Calculated properties

Q: What does PBEsol give for the lutetium chromium carbide Lu2Cr2C3 (C2/m) (biaxially strained by -1.6% in the (100) plane) (remark: doubtful: the average over energy may be far from the value at the Fermi level itself, and can even change the other way)?
A: The electronic density of states near the Fermi level (within about 0.2 eV) is 0.529 states/eV per atom.